An In atom (bonded to 5 O; 3.41 Å from the defect) at an O vacancy holding one H (charge +1; as H on metal; the missing O was bonded to 2 Ga and 1 Zn; nearest metals Zn at 2.0 Å, Ga at 2.5 Å, Ga at 3.3 Å, In at 3.6 Å and In at 3.7 Å) in low-density a-InGaZnO₄ (ρ = 4.75 g/cm³) was studied in DFT (r2SCAN) (remark: such values missed their lab check, which had only other elements; a learned potential made the glass; includes a lasting rearrangement of the glass), where its ¹¹⁵In NMR quadrupolar coupling parameter C_Q equals 256 MHz and its electric field gradient asymmetry parameter equals 0.47.